First-principles data

compound & symmetry & case & method & remark & result \\
\hline
reaction of HF with In(OH)$_{2}$(H$_{2}$O)–PH$_{2}$ (model compound for InP) that cleaves the In–P linkage in aqueous solution & - & 1 further explicit water, etchant at 1 mol/L, a path on which the metal first binds the new group & LC-ωPBE-D3(BJ)/SMD//B3LYP-D4 & this method missed its lab check; includes the metal's uptake of water; the metal may hold too few waters & Gibbs free energy of the reactant complex relative to the separated reactants at 25 °C -12.9 kJ mol⁻¹; Gibbs free energy of the first transition state (H transfer) relative to the separated reactants at 25 °C 52.5 kJ mol⁻¹; Gibbs energy of I1 relative to the free reactants, with the bond whole and no new non-water group on the metal, at 25 °C 18.4 kJ mol⁻¹; G(TS2) − ΣG(isolated reactants) for the In–F bond-forming step at 25 °C 46.5 kJ mol⁻¹; Gibbs free energy change at 25 °C from the separated reactants to the second intermediate, with the bond intact and a new non-water ligand on the metal center 1.7 kJ mol⁻¹; TS3 free energy vs. free reactants (In-P bond rupture, 25 °C) 8.4 kJ mol⁻¹ \\
ring opening of adsorbed cyclo[C(O)CCHCHCHCCHCH] to CHCHCCHCHCHCCO* on Rh(100) & - & - & r²SCAN+rVV10//rev-vdW-DF2 & the same calculation in rev-vdW-DF2 missed its lab check & barrier height from the adsorbed reactant to the transition state 0.91 eV \\
wurtzite AlN(0001) capacitor with short-circuited Al(111) electrodes & - & 8 cation planes thick, fcc Al strained to fit the film, abrupt single-domain model, polarized from bottom to top, with one N vacancy in the layer of cation plane 7 from the bottom, one per 58 Å², neutral cell, planes counted from the interface that the polarization points away from & r²SCAN+rVV10 & not checked against measurements; an electrode reconstructed & layer-resolved density of states at E$_{F}$ for cation layer 1 0.0036 per eV per cation; layer-resolved density of states at E$_{F}$ for cation layer 2 0.00033 per eV per cation; layer-resolved density of states at E$_{F}$ for cation layer 3 3.4e-05 per eV per cation; layer-resolved density of states at E$_{F}$ for cation layer 4 1.2e-05 per eV per cation; layer-resolved density of states at E$_{F}$ for cation layer 5 0.00010 per eV per cation; layer-resolved density of states at E$_{F}$ for cation layer 6 0.00061 per eV per cation \\
otherwise H-covered Si(110) & - & band of the bend of SiH bonded to three Si (6 modes per cell) beside the reacting site before the step SiHCl3(g) → SiHCl2* + Cl* (at two bonded surface atoms (bare Si and bare Si)), 1.3 nm² cell & rev-vdW-DF2 & - & intensity-weighted mean harmonic frequency 601 cm-1 \\
MgZnO2 & Pmc21 & Sb on Zn's site, an ordered alloy & r²SCAN with HSE06 band edges & an unsure finite-size correction; such peaks were too low in GaN & luminescence peak if a centre of charge +3 captures an electron radiatively 0.98 eV \\
a-GaZnO (Ga:Zn = 5:1) & - & O atom (bonded to 2 Ga and 1 Zn; 3.83 Å from the defect) at interstitial H (charge +1; as a hydroxyl; nearest metals Ga at 2.4 Å, Ga at 2.4 Å, Ga at 2.8 Å, Ga at 3.0 Å and Ga at 3.1 Å) & r2SCAN meta-GGA & not checked against measurements; a learned potential made the glass; without the cell's charged background, about 0.2 eV higher per unit of positive charge; with the core hole its sign may differ & O 1s binding energy shift in the initial-state approximation, relative to the O mean in the pristine film 0.31 eV; initial-state oxygen 1s core-electron binding energy minus that of the same atom without the defect 0.35 eV \\
H-passivated Ge(100)-2×1 surface made up of H–Ge–Ge–H dimers & - & band of the torsion of CH3 bonded to N (4 modes per cell) at the reacting site after the step Ge-H* + Hf(NEtMe)4 → Ge-Hf(NEtMe)3* + HNEtMe, 1.3 nm² cell & rev-vdW-DF2 & not checked against measurements; the product may have lower forms & out-of-plane IR intensity per cell 5.5 km/mol \\
bare (0001) surface of α-Al$_{2}$O$_{3}$ & - & surface O atom (bonded to 2 Al, and to C of the adsorbate; 0.4 Å above the adsorbate-free surface's top heavy atom) beside intact adsorbed dicobalt hexacarbonyl tert-butylacetylene, coverage 0.73 per nm² & HSE06 ΔSCF on r²SCAN+rVV10 geometries & its lab check passed, but had no case like this; a bond of the surface opens & O 1s BE (vs. E$_{vac}$ of the adsorbate-free surface, one-point calibration to experiment) 537.88 eV; XPS chemical shift of O 1s from the substrate component 2.64 eV \\
Si-O acid hydrolysis step in PSG wet etching by aqueous H$_{3}$O⁺ (cluster model SiF$_{3}$-OPO(OH)$_{2}$) & - & 3 further explicit waters, etchant at 1 mol/L, associative path & LC-ωPBE-D3(BJ)/SMD//B3LYP-D4 & this method missed its lab check; probably too high, as the hydronium must stay beside the bond & relative Gibbs energy of intermediate 1 (adduct, 25 °C, separated reactants = 0) 2.9 kJ mol⁻¹ \\
CuCl (110) & - & reaction Cu(THF)* + THF(g) → Cu(THF)2* at a top Cu atom (originally bonded to 3 Cl), 1.60 nm² cell & HSE06-D3(BJ)//r²SCAN+rVV10 & not checked against measurements; a state may be metastable; the whole slab distorted, so it may not be the real surface & reaction energy ΔE for taking up the ligand -0.32 eV \\
reaction Co(Me-amd)2* + H* → Co(Me-amd)* + HMe-amd* on Co(0001) & - & HMe-amd: N,N'-dimethylacetamidine, Me-amd: N,N'-dimethylacetamidinate & harmonic transition-state theory on rev-vdW-DF2 & this method missed its lab check on barriers & 200 °C forward rate constant per site at unit coverages, log10(k/s⁻¹) -5.2; 300 °C forward rate constant per site at unit coverages, log10(k/s⁻¹) -1.6; 400 °C forward rate constant per site at unit coverages, log10(k/s⁻¹) 0.9; log₁₀(k_−1/s⁻¹), reverse step, per site with θ = 1 for each reacting adsorbate, T = 300 °C 3.1 \\
bare Au(111) & - & ordered monolayer of the thiol C11H24OS (R-SH → RS* + ½ H2, R = 11-hydroxyundecyl), 5.49 molecules per nm², 2 per cell & BEEF-vdW on rev-vdW-DF2 geometries & not checked against measurements; without the herringbone reconstruction & work function of the bare surface 5.37 eV \\
pristine Ru(0001) slab & - & band of the Si-H stretch of SiH bonded to three Ru (one mode per cell) at the reacting site before the step SiH2* → SiH* + H* (earlier: SiH4 dissociates at its bond to H, then the fragment gives H to the face), 1.0 nm² cell & DFT (PBEsol) & such values missed their lab check in r2SCAN+rVV10; one H had left the Si atom beforehand, which the equation doesn't show & harmonic frequency 2095 cm-1 \\
amorphous Si$_{2}$N$_{2}$O surface bearing 1.7 NH$_{2}$ groups, 3.4 OH groups and 3.4 NH groups per square nanometer & - & etch step (*NH)2(*O)SiF + HCl(g) → (*NH)2SiClF + *OH (HCl breaking the Si-O back bond), at the Si that starts bonded to F at 1.59, O at 1.64, N at 1.69 and N at 1.71 Å, whose 1.64 Å bond breaks, 1.18 nm² cell & r²SCAN+rVV10 & not checked against measurements; a proton is already shared or passed in the adsorbed state; one patch of a glass that a learned potential made; one site of one small amorphous model; the surface is metastable, as it has a lower form & adsorption energy ΔE$_{ads}$ of the unreacted species (more negative = more strongly bound) -0.92 eV \\
amorphous Ta3N5 & - & reaction Ta-N + HCl → Ta-Cl + H-N of one molecule with one Ta-N bond, mean over 3 typical bonds & rev-vdW-DF2 on r²SCAN+rVV10 geometries & the same calculation in r2SCAN+rVV10 missed its lab check on reaction energies; a learned potential made the glass; the search is unsure in glasses with a metal; many such bonds gave no path; at some sites the attacked bond doesn't fully break & E(product) − E(empty glass) − E(free molecule) 1.68 eV \\
the gas-phase dissociative electron attachment e⁻ + TiH(vinyl)3 → Ti(vinyl)3⁻ (rearranged) + H & - & - & B2GP-PLYP-D3(BJ)//ωB97X-D3(BJ) & not checked against measurements; a ground state's spin is unsure & reaction threshold energy from thermochemistry at 0 K 2.10 eV \\
Ti-doped 3C-SiC (F-43m) with 3.12% of the C sites substituted (1.5×10²¹ cm⁻³) & - & periodic array of neutral dopants, at the undoped r2SCAN lattice, site symmetry 3m, no spin-orbit coupling & HSE06 on r²SCAN geometries & not checked against measurements & doping-induced valence band edge shift (aligned at the host cores) -0.250 eV; retained spectral weight at the valence band maximum (VBM) 76 %; titanium character of the valence band edge 4.3 % \\
bixbyite Y$_{2}$O$_{3}$ & - & oxygen–hafnium defect pair ($\mathrm{O_{i}}$–$\mathrm{Hf_{Y}}$), charge +1, on the Y site with 6 O at 2.25 to 2.33 Å & r2SCAN meta-GGA & such values missed their lab check & initial-state O 1s core-level binding energy shift relative to the pristine crystal for an atom 1.1 Å from the defect center 3.03 eV; initial-state O 1s core-level binding energy shift relative to the pristine crystal for an atom 1.5 Å from the defect center 2.91 eV; initial-state O 1s core-level binding energy shift relative to the pristine crystal for an atom 2.2 Å from the defect center 0.46 eV; initial-state O 1s core-level binding-energy shift relative to the perfect crystal (single atom 2.3 Å from the defect center, lower value of the 2 inequivalent sites at that distance) 0.43 eV; O 1s BE shift vs. defect-free bulk in the initial-state approximation (single atom 2.3 Å from the defect centre, higher-valued of 2 environments at this distance) 0.57 eV; initial-state O 1s core-level binding energy shift relative to the pristine crystal for an atom 2.9 Å from the defect center 0.49 eV \\
CoSi$_{2}$ & Fm$\bar{3}$m & fluorite-type structure, in shear on (111) along [11-2], other stresses relaxed & r2SCAN meta-GGA & past the first instability in r2SCAN & lowest vibrational frequency of a small supercell strained 21% in shear (rigid translations removed, imaginary shown as negative) 0.26 THz; lowest vibrational frequency of a small supercell strained 24.5% in shear (rigid translations removed, imaginary shown as negative) -1.35 THz; lowest vibrational frequency of a small supercell strained 28% in shear (rigid translations removed, imaginary shown as negative) -1.96 THz \\
non-crystalline ZrF$_{4}$ & - & reaction Zr(PMe3)2* + 4 F* → Zr vacancy + ZrF4(PMe3)2(g) at a top Zr atom (originally bonded to 6 F), 1.39 nm² cell & r²SCAN+rVV10 & not checked against measurements; a state may be metastable; one site of one small amorphous model & E$_{des}$(etch product) 3.79 eV \\
gaseous Ge(dmamp) & - & name: (1-dimethylamino-2-methyl-2-propoxo)germanium & binary-encounter-Bethe (BEB) theory on G0W0 levels//ωB97X-D3(BJ) & not checked against measurements & incident electron energy at maximum ionization cross section 70 eV \\
zincblende AlAs & - & vacancy–beryllium defect pair ($\mathrm{V_{As}}$–$\mathrm{Be_{Al}}$), charge +2, atom: As with 1 Be at 2.21 Å and 3 Al at 2.45 to 2.48 Å, 2.2 Å from the defect & HSE06 ΔSCF on r²SCAN geometries & such values missed their lab check; one k-point can split like atoms by about 0.3 eV & ΔE$_{B}$(As 3d) relative to the perfect crystal 0.40 eV \\
(0001) surface of β-Si$_{3}$N$_{4}$ bearing 6.0 NH$_{2}$ and 6.0 NH per square nanometer & - & band of the antisymmetric Si-C stretch of CH3 bonded to Si (mixed with the rock of CH3 bonded to Si; skeletal bend at Si bonded to two C and two N; the higher in wavenumber of 2 such; one mode per cell) at the reacting site after the step N-H* + SiMe2(NMe2)2 → N-SiMe2(NMe2)* + HNMe2, 1.5 nm² cell & r²SCAN+rVV10 & the product may have lower forms & average length of the stretching bonds 1.870 Å; longitudinal Cartesian force constant between the bonded atoms 14.4 eV/Å²; relative weight of the specified vibration in the band 40 % \\
perovskite SrZrO$_{3}$ with 1 Y substituting for Zr and 1 H interstitial per 8 formula units & - & lowest arrangement found, stress-free, space group P1, pseudocubic axes a ≤ b ≤ c, single domain at 0 K and fixed strain & DFT-LDA & not checked against measurements; the cell is polar, so this may be a frozen ferroelectric's response & large-signal ε$_{r}$ (E ∥ c, ±1 MV/cm) 32.9; dielectric polarization induced by a c-axis bias of 1 MV/cm of the stiffer polarity 2.80 μC/cm2; dielectric energy density at 1 MV/cm along the stiffer of the ±c directions 1.39 J/cm³; dielectric polarization induced by a c-axis bias of 1 MV/cm of the softer polarity 2.85 μC/cm2; volumetric energy density stored on charging to 1 MV/cm along c with the softer bias polarity 1.43 J/cm³ \\